| crystal | space group | case | functional | remark | γ_surf [J m-2] |
|---|---|---|---|---|---|
| O6Pb2Po | P-31m | (10-11) surface | r²SCAN | - | 0.59 |
| AcSi2 | P42/mmc | (110) surface | r2SCAN+rVV10 | - | 0.94 |
| BaBiSn2 | R-3m | (0001) surface | r2SCAN+rVV10 | - | 0.50 |
| Pd3Ga2Sn4 | P-3m1 | (10-12) surface | r²SCAN | - | 0.65 |
| CoPTi | Pnma | (013) surface, NM calculation | r²SCAN | - | 2.43 |
| NdYB2N4 | C2 | (001) surface | r²SCAN | - | 1.55 |
| C2PbSi | P3m1 | (11-21) surface | PBEsol | may be polar | 0.38 |
| As3Cd2SbSn2 | C2 | (110) surface | r2SCAN+rVV10 | - | 0.71 |
| Sc2CI2 | P-3c1 | (0001) surface | r2SCAN+rVV10 | - | 0.13 |
| Mg4O16TeW3 | C2 | (110) surface | r²SCAN | - | 0.48 |
| Co4AlSi3 | R3 | (11-23) surface | r²SCAN | - | 2.11 |
| LiSr4AgAs2Te2 | Pmmn | (021) surface | r2SCAN+rVV10 | - | 0.76 |